DFT results

We ran vdW-DF2 on a substitutional Sr impurity at the Ca site (8-fold site) in Ag<sub>5</sub>Ca<sub>4</sub>Mg (space group P4/mmm, tetragonal) (1 in 16) and found that its electronic density of states near the Fermi level (within about 0.4 eV) is 0.578 states/eV per atom. When AgPt<sub>6</sub>Zr (space group P4/mmm, tetragonal) is calculated with BEEF-vdW, the electronic density of states near the Fermi level (within about 0.4 eV) is 0.821 states/eV per atom. We ran OFR2 on a neutral vacant Cr site in BCrZr (space group P4/nmm, tetragonal) (24-atom cell) and found that its electronic density of states near the Fermi level (within about 0.4 eV) is 0.778 states/eV per atom. We ran BLYP on In<sub>6</sub>Rh (space group P4/mmm, tetragonal) and found that its electronic density of states near the Fermi level (within about 0.4 eV) is 0.490 states/eV per atom. We ran PBEsol on Hg substituting for Cu (site 2 of 2) in Cu2I3 (space group Cc) (1 in 12) and found that its electronic density of states near the Fermi level (within about 0.4 eV) is 0.720 states/eV per atom. We ran r²SCAN+rVV10 on a substitutional Hf impurity at the Mn site in hexagonal GaMn<sub>3</sub> (1 in 18) (remark: not the ground state) and found that its electronic density of states near the Fermi level (within about 0.4 eV) is 0.793 states/eV per atom, its spin polarization P close to the Fermi level is -45.31 %, its total magnetization of the cell is 55.95 Bohr magnetons and its maximum local spin moment is 3.610 Bohr magnetons. When rutile MoO<sub>2</sub> (space group P4<sub>2</sub>/mnm, tetragonal) is calculated with r2SCAN, the electronic density of states near the Fermi level (within about 0.4 eV) is 0.248 states/eV per atom, the spin polarization P close to the Fermi level is 98.33 % and the maximum local spin moment is 1.860 Bohr magnetons. When a substitutional Rh impurity at the Sb site in Cu<sub>3</sub>SbSe<sub>4</sub> (space group I-42m, tetragonal) (1 in 4) is calculated with PBEsol, the electronic density of states near the Fermi level (within about 0.4 eV) is 0.423 states/eV per atom. When In6Ga (space group C2/m) is calculated with HSE06, the electronic density of states near the Fermi level (within about 0.4 eV) is 0.407 states/eV per atom. When N substituting for O (site 2 of 4) in Sr4Cr3O10 (space group I4/mmm) (10% N) is calculated with r²SCAN+rVV10 (remark: not the ground state), the electronic density of states near the Fermi level (within about 0.4 eV) is 0.314 states/eV per atom, the spin polarization P close to the Fermi level is 99.89 %, the total magnetization of the cell is 5 Bohr magnetons and the maximum local spin moment is 1.963 Bohr magnetons. We ran r2SCAN on a neutral Fe-on-Ti antisite (site 3 of 3) in Ti5FeN6 (space group C2/m) (36-atom cell) (remark: not the ground state) and found that its electronic density of states near the Fermi level (within about 0.4 eV) is 0.388 states/eV per atom, its spin polarization P close to the Fermi level is -20.44 %, its total magnetization of the cell is 15.53 Bohr magnetons and its maximum local spin moment is 3.434 Bohr magnetons. When L12 FePd3 (space group Pm-3m) is calculated with LDA (VWN), the electronic density of states near the Fermi level (within about 0.4 eV) is 1.116 states/eV per atom, the spin polarization P close to the Fermi level is -51.13 % and the maximum local spin moment is 3.260 Bohr magnetons. Experiment gives FePd3 (Pm-3m) an ordered moment of 2.72 μB (Cu3Au type, for Fe, ordered state).